Simulation summary

crystal, symmetry, method, remark, result, observed
Ta4Nb2Mo5W, #139, r²SCAN, -, theoretical density 13.06 g/cm3; mean nearest-neighbor separation 2.784 Å; lattice parameter a 4.554 Å; unit-cell edge length c 19.29 Å; average nearest-neighbor distance around Mo (CN = 8) 2.787 Å; average nearest-neighbor distance around W (CN = 8) 2.789 Å, -
RuPtCuAl, #47, r²SCAN, -, theoretical density 12.07 g/cm3; mean nearest-neighbor separation 2.584 Å; lattice parameter a 3.126 Å; unit-cell edge length b 4.115 Å; unit-cell edge length c 4.135 Å; average distance from the Ru site to its 12 nearest neighbors 2.698 Å, -
NaBaAgGeSe4, #82, r²SCAN, -, theoretical density 4.908 g/cm3; mean nearest-neighbor separation 2.600 Å; lattice parameter a 7.332 Å; unit-cell edge length c 8.267 Å; average distance from the Ge site to its 4 nearest neighbors 2.366 Å, -
FePt2Ni, #123, r²SCAN, -, theoretical density 15.48 g/cm3; mean nearest-neighbor separation 2.650 Å; lattice parameter a 3.860 Å; unit-cell edge length c 3.632 Å; average distance from the Fe site to its 12 nearest neighbors 2.677 Å, "density 15.39 g/cm³ (ferronickelplatinum, calculated from X-ray cell), a = 3.871, c = 3.635 Å (ferronickelplatinum)"
Y2ZnAl6, #12, r²SCAN, -, theoretical density 3.924 g/cm3; mean nearest-neighbor separation 2.722 Å; lattice parameter a 10.05 Å; unit-cell edge length b 5.801 Å; unit-cell edge length c 5.882 Å; lattice angle β of the conventional cell 90.02 deg, -
CaSiAs2, #122, r²SCAN, -, theoretical density 3.748 g/cm3; mean nearest-neighbor separation 2.494 Å; lattice parameter a 6.818 Å; unit-cell edge length c 8.309 Å; average distance from the Ca site to its 4 nearest neighbors 2.967 Å, -
Hf2InN, #194, r²SCAN, -, theoretical density 12.05 g/cm3; mean nearest-neighbor separation 2.454 Å; lattice parameter a 3.235 Å; unit-cell edge length c 14.77 Å; average distance from the Hf site to its 3 nearest neighbors 2.247 Å, c = 14.74 Å (Cr2AlC type)
CuAlSSe, #9, r²SCAN, -, theoretical density 4.203 g/cm3; mean nearest-neighbor separation 2.306 Å; lattice parameter a 7.697 Å; unit-cell edge length b 7.699 Å; unit-cell edge length c 6.584 Å; lattice angle β of the conventional cell 125.3 deg, -
PdNiBr6, #148, r²SCAN, not the ground state, theoretical density 5.372 g/cm3; mean nearest-neighbor separation 2.522 Å; lattice parameter a 6.347 Å; unit-cell edge length c 17.13 Å; average distance from the Br site to its 2 nearest neighbors 2.525 Å, -
ZrTiN2, P-6m2, PBEsol, -, theoretical density 6.562 g/cm3; mean nearest-neighbor separation 2.176 Å; lattice parameter a 3.048 Å; unit-cell edge length c 5.255 Å; average distance from the Ti site to its 6 nearest neighbors 2.156 Å, -
platinum diantimonide, #225, r²SCAN, -, theoretical density 10.14 g/cm3; mean nearest-neighbor separation 2.857 Å; lattice parameter a 6.598 Å; average distance from the Sb site to its 4 nearest neighbors 2.857 Å, "PtSb2 (geversite, pyrite type, Pa-3): density 10.91 g/cm³"
NbMoSi4C6, #25, r²SCAN, -, theoretical density 4.532 g/cm3; mean nearest-neighbor separation 1.924 Å; lattice parameter a 3.140 Å; unit-cell edge length b 3.158 Å; unit-cell edge length c 13.79 Å; average distance from the Nb site to its 4 nearest neighbors 2.074 Å, -
SrSi4O9, P-6c2, r²SCAN, -, theoretical density 3.427 g/cm3; mean nearest-neighbor separation 1.700 Å; lattice parameter a 6.396 Å; unit-cell edge length c 9.408 Å; average nearest-neighbor distance around Sr (CN = 6) 2.674 Å, -
PbMnF6, #166, HSE06, -, theoretical density 5.979 g/cm3; mean nearest-neighbor separation 1.919 Å; lattice parameter a 7.247 Å; unit-cell edge length c 6.891 Å; average distance from the Pb site to its 12 nearest neighbors 2.756 Å, -
Au2Al2STeSe2, C2, r²SCAN, -, theoretical density 6.433 g/cm3; mean nearest-neighbor separation 2.404 Å; lattice parameter a 12.42 Å; unit-cell edge length b 5.917 Å; unit-cell edge length c 6.003 Å; lattice angle β of the conventional cell 116.4 deg, -
ZrPbO4, #88, r²SCAN, -, theoretical density 8.243 g/cm3; mean nearest-neighbor separation 2.096 Å; lattice parameter a 5.209 Å; unit-cell edge length c 10.76 Å; average distance from the Pb site to its 4 nearest neighbors 2.089 Å, -
Cs2Ge2BrCl5, Cm, r²SCAN, -, theoretical density 3.484 g/cm3; mean nearest-neighbor separation 2.733 Å; lattice parameter a 13.89 Å; unit-cell edge length b 4.117 Å; unit-cell edge length c 11.14 Å; lattice angle β of the conventional cell 90.46 deg, -
BaC2N2Se2, C2/c, r²SCAN, -, theoretical density 3.499 g/cm3; mean nearest-neighbor separation 1.588 Å; lattice parameter a 10.89 Å; unit-cell edge length b 7.008 Å; unit-cell edge length c 8.639 Å; lattice angle β of the conventional cell 90.08 deg, -
Cs4KF5, #79, r²SCAN, -, theoretical density 4.335 g/cm3; mean nearest-neighbor separation 2.811 Å; lattice parameter a 9.292 Å; unit-cell edge length c 5.906 Å; d_avg (K site to first-shell neighbours) 2.709 Å, -
Rb4NaH5, #166, r²SCAN, -, theoretical density 2.542 g/cm3; mean nearest-neighbor separation 2.867 Å; lattice parameter a 4.064 Å; unit-cell edge length c 50.68 Å; average distance from the Na site to its 6 nearest neighbors 2.685 Å, -
GaAl5Sb3As3, #156, r²SCAN, -, theoretical density 4.216 g/cm3; mean nearest-neighbor separation 2.522 Å; lattice parameter a 4.178 Å; unit-cell edge length c 20.70 Å; average distance from the Sb site to its 4 nearest neighbors 2.625 Å, -
Ca2Pd4SiGeBi2, #38, PBEsol, -, theoretical density 8.094 g/cm3; mean nearest-neighbor separation 2.622 Å; lattice parameter a 6.376 Å; unit-cell edge length b 6.191 Å; unit-cell edge length c 10.65 Å; average distance from the Bi site to its 5 nearest neighbors 2.743 Å, -
ZrPt5As, #123, r²SCAN, -, theoretical density 16.28 g/cm3; mean nearest-neighbor separation 2.642 Å; lattice parameter a 4.030 Å; unit-cell edge length c 7.173 Å; d_avg (Pt site to first-shell neighbours) 2.827 Å, -
Ta4Pd, I4/mmm, r²SCAN, -, theoretical density 15.85 g/cm3; mean nearest-neighbor separation 2.824 Å; lattice parameter a 3.286 Å; unit-cell edge length c 16.11 Å; average distance from the Ta site to its 14 nearest neighbors 3.016 Å, -